DFT results

Calculations on LaCu2Sb2O4Se2 in I4/mmm with r2SCAN+rVV10 yield a compression modulus of 70 GPa.